Calculated properties

When SrCaRhGa (space group R3m) is calculated with rMS-RPBEl (remark: doubtful: it includes the strain energy of another functional's geometry), the enthalpy of formation is -0.5 eV atom⁻¹. We ran r²SCAN on SrMoF$_{6}$ (space group I4/m) (remark: doubtful: it includes the strain energy of another functional's geometry) and found that its enthalpy of formation is -3.3 eV atom⁻¹.